Computed values

clean m-HfO2(-111), surface Hf atom (bonded to 6 O, and to Cl of the adsorbate; 0.8 Å below the adsorbate-free surface's top heavy atom; one of 4 alike) beside reacted NbCl5 (split into Cl4Nb (on Hf and O) and Cl (on Hf)), at a coverage of 0.76/nm² / r2SCAN+rVV10 (remark: other products may be lower) / shortest Hf–O bond length 2.05 Å / max. Hf-O bond distance 2.58 Å / surface–adsorbate Hf–Cl bond length 2.41 Å